{"compound": "a-SiO2 with surface Si–CH3 groups (4.1 nm⁻²)", "system": "one impact of a neutral 15 eV Ar atom, perpendicular impact 0.1 Å from the middle of the biggest gap between the top atoms, trajectory 1.83 Å from O 1.7 Å under the top and 1.53 Å from O 2.5 Å under the top, substrate T = 0 K", "method": "r2SCAN molecular dynamics", "remark": "the total energy wasn't well conserved; one trajectory, not a mean; a learned potential made the glass", "kinetic energy of the atoms that stay (at the run's end, after 454 fs) [eV]": 3.41, "gain in potential energy (at the run's end, after 454 fs) [eV]": 2.70, "energy carried off by the damping that stands for the surrounding solid (at the run's end, after 454 fs) [eV]": 8.26}
{"compound": "rearranged form of amorphous Si3N4 with F and NH", "system": "one impact of a neutral 5 eV H atom, incident along the normal, on a line that passes 1.77 Å from H 0.7 Å above the top and 1.30 Å from N at the top, slab at 0 K", "method": "r2SCAN molecular dynamics", "remark": "the error in the total energy is over a tenth of the energy lost; one trajectory, not a mean; a learned potential made the glass", "kinetic energy of the atoms that stay (at the run's end, after 99 fs) [eV]": 0.29, "gain in potential energy (at the run's end, after 99 fs) [eV]": 0.29, "energy carried off by the damping that stands for the surrounding solid (at the run's end, after 99 fs) [eV]": 0.02}